formula & symmetry & theory & remark & density of states N(E) averaged over approximately EF ± 0.2 eV [states/eV per atom] \\
\hline
orthorhombic Ba-Sr-Ca compound BaSr4Ca & Amm2 & HSE06 hybrid DFT & - & 1.076 \\
orthorhombic AuSi4 (gold silicide) & Ccce & DFT (PBEsol) & doubtful: the k-mesh, or the interpolation on it, may be too coarse & 0.387 \\